Computed values

* Nb (Im3̄m), interstitial Cu (Cuᵢ) diffusion: optB86b-vdW on r2SCAN geometries (remark: not checked against measurements) transition-state solution energy of Cu, highest saddle, vs. elemental bulk Cu 3.02 eV
* HfB₂ (P6/mmm), interstitial Ru (Ruᵢ) diffusion: r²SCAN (remark: not checked against measurements; may not be converged with the cell's size) transition-state solution energy of Ru, highest saddle, vs. elemental bulk Ru 12.15 eV
* Hf (P63/mmc), Co migration by the interstitial mechanism: RPBE on r2SCAN geometries (remark: not checked against measurements; a lower path may be missing) transition-state solution energy of Co, highest saddle, vs. elemental bulk Co 1.44 eV